Computed values

rev-vdW-DF2 on r2SCAN+rVV10 geometries run on GeSe in non-crystalline form, reaction Ge-Ge + H2O → Ge-OH + H-Ge of one molecule with one Ge-Ge bond, for one 2.56 Å bond taken as typical, between an attacked Ge with 1 Se and 2 Ge nearest neighbours and a leaving Ge with 1 Se and 3 Ge at 98°, 128° and 132° to the bond (remark: barely checked against measurements; a learned potential made the glass; probably about 0.2 eV too low, to judge by coupled cluster on molecules; the attacked bond doesn't fully break; includes a lasting rearrangement of the glass) finished: reaction barrier measured from the free molecule and the empty glass = 1.63 eV